Simulation summary

Crystal & Space group & Theory & Result \\
\hline
orthorhombic YFeO3 & Pnma & r2SCAN+U & main component Vzz of the EFG tensor at Y -7.85 ×10²¹ V/m²; Y quadrupolar asymmetry parameter ηQ 0.45; main component Vzz of the EFG tensor at Fe 1.40 ×10²¹ V/m²; Fe quadrupolar asymmetry parameter ηQ 0.76 \\
LaPd5Sb2 & Immm & r2SCAN & main component Vzz of the EFG tensor at La 7.69 ×10²¹ V/m²; La quadrupolar asymmetry parameter ηQ 0.72; magnitude of CQ(La) 38.3 MHz; highest-frequency La NQR line 7.75 MHz; main component Vzz of the EFG tensor at Sb -12.0 ×10²¹ V/m²; Sb quadrupolar asymmetry parameter ηQ 0.85 \\